Calculated properties

[r2SCAN meta-GGA] LaO4Pd2 (I41/a), interstitial helium atom: single-atom helium binding energy in the host = -1.73 eV, ΔV on adding one He atom = 6.5 Å³, He-induced change in net cell magnetic moment (one atom added) = 2.11 μ_B
[r2SCAN meta-GGA] AlNa2O4Rh (C2/m): ΔH_f = -2.1 eV atom⁻¹
[r2SCAN meta-GGA] As2Cd (I4122): average volume per atom = 25 Å³ per atom
[HSE06 hybrid DFT] CsTe3YZn (Cmcm): calculated minimum direct band gap = 2.18 eV
[DFT (PBEsol)] Al3Fe8 (R-3m): mass density = 6.93 g/cm³, E_hull (compound itself excluded from the hull) = 16 meV/atom, electronic DOS g(E_F) = 0.74 per eV per atom
[r²SCAN+rVV10] BaBiSb (P21/m), (10-2) surface plane: E_vac − E_F = 3.3 eV
[HSE06+D3] In2Te5 (Cc): magnetic moment per atom = 0.0 μB/atom
[HSE06 hybrid DFT] La2O5Ti (Pnma) (remark: without LO-TO splitting): highest-frequency Γ mode without LO–TO splitting = 849 cm⁻¹
[DD-r²SCANH with spin-orbit coupling] HfO4Zn2 (C2/m): E_g^dir − E_g (DD-r2SCANH) = 0.00 eV
[r²SCAN+rVV10] BiS3Sb (Pnma), (100) surface plane: ionization potential = 5.6 eV
[r2SCAN meta-GGA] InO3Sc (R-3), (01-12) surface plane: ionization potential = 5.9 eV
[r2SCAN meta-GGA] Pb2Y2O7 (Fd-3m), (331) surface (remark: may be polar): surface energy γ = 1.1 J/m^2